{"compound": "cubic CSi", "space_group": "F4̄3m", "system": "substitutional V on the Si site at a perfect screw dislocation, Burgers vector 1/2⟨110⟩, line along ⟨110⟩, core structure: glide set, reconstructed with a double period, one defect per 12.3 Å of line", "method": "HSE06 on r²SCAN geometries", "remark": "the same calculation in r2SCAN missed its lab check in Si", "binding energy to the dislocation (positive if they attract, Fermi level at mid-gap, charge 0 at the core and +1 in the bulk) [eV]": 1.10, "binding energy to the dislocation (positive if they attract, charge +1) [eV]": 0.83, "binding energy to the dislocation (positive if they attract, charge 0) [eV]": 1.14}
{"compound": "cubic Si", "space_group": "Fd3̄m", "system": "Pt on an interstitial site at the Shockley partial with a 30° angle between Burgers vector and dislocation line, Burgers vector 1/6⟨112⟩, line along ⟨110⟩, glide plane (111), core structure: glide set, with its core atoms paired along the line, one defect per 15.4 Å of line", "method": "HSE06 on r²SCAN geometries", "remark": "the same calculation in r2SCAN missed its lab check", "binding energy to the dislocation (positive if they attract, Fermi level 0.16 eV above the valence band) [eV]": 1.22, "binding energy to the dislocation (positive if they attract, Fermi level 1.11 eV above the valence band) [eV]": 1.22}
{"compound": "cubic GaP", "space_group": "F4̄3m", "system": "Si_Ga at the Ga core of the 90° Shockley partial dislocation, Burgers vector 1/6⟨112⟩, line along ⟨110⟩, glide plane (111), core structure: glide set, with the double-period reconstruction, one defect per 15.4 Å of line", "method": "dielectric-dependent r²SCAN hybrid on r²SCAN geometries", "remark": "the same calculation in r2SCAN missed its lab check in Si; includes the potential of a charged line, which depends on the cell", "binding energy to the dislocation (positive if they attract, charge +1) [eV]": 0.78}